Simulation summary

[PBEsol] GaAl4As5 (space group I-4) (remark: doubtful): mean electron mass = 0.32 electron masses
[PBEsol] Mg4Sn2SiGeN8 (space group P1): mean electron mass = 0.23 electron masses